{"compound": "CuF6Sb", "space_group": "R-3", "method": "HSE06", "computed energy gap [eV]": 0.73}
{"compound": "MoTeO6", "space_group": "R-3", "method": "r2SCAN+rVV10", "min. optical phonon freq. [1/cm]": 167, "maximum phonon frequency ω_max at Γ (with NAC) [1/cm]": 931}
{"compound": "As2BaCu2", "space_group": "I4/mmm", "method": "r2SCAN", "median-to-maximum ratio of the plasma frequencies along the three principal axes": 1, "a* − b*": -3}
{"compound": "NbRu2ScTe2", "space_group": "P-4m2", "method": "r2SCAN, of the electrons alone, at long wavelengths", "refractive index n": 4.098, "optical birefringence": 0.128}